Computed values

compound & case & functional & remark & ²⁷Al isotropic hyperfine coupling constant [MHz] & ²⁷Al dipolar hyperfine coupling b (A_∥ = a_iso + 2b) [MHz] \\
\hline
corundum (Al₂O₃) & defect pair of a vacancy on the aluminum sublattice and germanium incorporated on the aluminum sublattice, charge 0, spin 1, about C1 symmetry, nucleus: Al with 6 O at 1.82 to 2.00 Å, 1.93 Å from the atom with the most spin & r2SCAN on HSE06 geometries & the ground state is unsure; the isotropic part lacks core polarization & -10.4 & 0.51 \\